Task: estimate the r²SCAN+U+rVV10 result for Ca<sub>2</sub>CuO<sub>8</sub>P<sub>2</sub> (P-1, no. 2) (remark: the magnetic order is undecided).
Answer: maximum atomic magnetic moment μ<sub>max</sub> 0.73 Bohr magnetons, magnetization 0.07 T and E(lowest non-FM order) − E(FM) 0.0 meV per magnetic atom

Task: estimate the DFT (r2SCAN) result for the Fe-Ni compound Fe<sub>7</sub>Ni<sub>2</sub> (P-3m1, no. 164).
Answer: maximum atomic magnetic moment μ<sub>max</sub> 3.02 Bohr magnetons, magnetization 2.39 T, absolute DOS spin polarization at E<sub>F</sub> 52 % and E(lowest non-FM order) − E(FM) 118 meV per magnetic atom

Task: estimate the DFT (r2SCAN) result for Bi2CoO6 (P321) (remark: the magnetic order is undecided).
Answer: maximum atomic magnetic moment μ<sub>max</sub> 0.09 Bohr magnetons, magnetization 0.02 T, absolute DOS spin polarization at E<sub>F</sub> 12 % and E(lowest non-FM order) − E(FM) 1 meV per magnetic atom

Task: estimate the DFT (r2SCAN) result for cubic Laves phase Co<sub>2</sub>Lu (Fd-3m, no. 227).
Answer: maximum atomic magnetic moment μ<sub>max</sub> 1.50 Bohr magnetons, magnetization 0.58 T, absolute DOS spin polarization at E<sub>F</sub> 69 % and E(lowest non-FM order) − E(FM) 63 meV per magnetic atom

Q: What does DFT (r2SCAN) give for L12 TaCo3 (Pm-3m)?
A: The maximum atomic magnetic moment μ<sub>max</sub> is 0.84 Bohr magnetons, the magnetization is 0.45 T, the absolute DOS spin polarization at E<sub>F</sub> is 92 % and the E(lowest non-FM order) − E(FM) is 25 meV per magnetic atom.

Task: estimate the DFT (r2SCAN) result for the titanium chromium carbide TiCrC<sub>2</sub> (P6<sub>3</sub>/mmc, no. 194).
Answer: maximum atomic magnetic moment μ<sub>max</sub> 0.62 Bohr magnetons, magnetization 0.00 T, absolute DOS spin polarization at E<sub>F</sub> 0.00 % and E(lowest non-FM order) − E(FM) -5 meV per magnetic atom

Q: What does r²SCAN+U give for Cu<sub>2</sub>KMg<sub>2</sub>O<sub>12</sub>V<sub>3</sub> (C2/c, no. 15)?
A: The maximum atomic magnetic moment μ<sub>max</sub> is 0.74 Bohr magnetons, the magnetization is 0.00 T and the E(lowest non-FM order) − E(FM) is -6 meV per magnetic atom.

Task: estimate the DFT (r2SCAN) result for CePdHg (P-62m) (remark: the magnetic order is undecided).
Answer: maximum atomic magnetic moment μ<sub>max</sub> 1.03 Bohr magnetons, magnetization 0.19 T, absolute DOS spin polarization at E<sub>F</sub> 19 % and E(lowest non-FM order) − E(FM) 2 meV per magnetic atom

Q: What does hybrid DFT (HSE06) give for Ba3Nb2O7 (I4/mmm)?
A: The maximum atomic magnetic moment μ<sub>max</sub> is 0.10 Bohr magnetons and the magnetization is 0.03 T.

Q: What does DFT (r2SCAN) give for the iron gallium oxide FeGa<sub>2</sub>O<sub>4</sub> (Imma, no. 74)?
A: The maximum atomic magnetic moment μ<sub>max</sub> is 3.40 Bohr magnetons, the magnetization is 0.00 T and the E(lowest non-FM order) − E(FM) is -27 meV per magnetic atom.

Q: What does DFT (r2SCAN) give for 6H-perovskite Ba<sub>3</sub>LiO<sub>9</sub>Os<sub>2</sub>?
A: The maximum atomic magnetic moment μ<sub>max</sub> is 0.63 Bohr magnetons, the magnetization is 0.17 T, the absolute DOS spin polarization at E<sub>F</sub> is 100 % and the E(lowest non-FM order) − E(FM) is 5 meV per magnetic atom.

Q: What does r²SCANh give for the lithium niobium oxide LiNb<sub>2</sub>O<sub>5</sub> (Cmcm, no. 63)?
A: The maximum atomic magnetic moment μ<sub>max</sub> is 0.16 Bohr magnetons and the magnetization is 0.00 T.

When AlMnPd2 (phase not stated) is measured, the ordered moment is 4.4 μB (for Mn, disordered, neutron diffraction).
Q: What does DFT (r2SCAN) give for Heusler AlMnPd<sub>2</sub> (remark: the magnetic order is undecided)?
A: The maximum atomic magnetic moment μ<sub>max</sub> is 4.07 Bohr magnetons, the magnetization is 0.88 T, the absolute DOS spin polarization at E<sub>F</sub> is 19 % and the E(lowest non-FM order) − E(FM) is 0.0 meV per magnetic atom.

Measurements on Fe3B (phase not stated) find a saturation magnetisation of 1.558 T (293 K).
Q: What does DFT (r2SCAN) give for o-triiron boride?
A: The maximum atomic magnetic moment μ<sub>max</sub> is 2.68 Bohr magnetons, the magnetization is 2.11 T and the E(lowest non-FM order) − E(FM) is 219 meV per magnetic atom.

Measurements on BaFeF4 (Cmc21) find an ordered moment of 4.2 μB (for Fe).
Q: What does DFT (r2SCAN) give for the barium iron fluoride BaFeF<sub>4</sub> (Cmc2<sub>1</sub>, no. 36)?
A: The maximum atomic magnetic moment μ<sub>max</sub> is 3.36 Bohr magnetons, the magnetization is 0.00 T and the E(lowest non-FM order) − E(FM) is -31 meV per magnetic atom.

Task: estimate the DFT (r2SCAN) result for Ca3LaNi2 (C2/m).
Answer: maximum atomic magnetic moment μ<sub>max</sub> 0.11 Bohr magnetons, magnetization 0.00 T, absolute DOS spin polarization at E<sub>F</sub> 4 % and E(lowest non-FM order) − E(FM) 8 meV per magnetic atom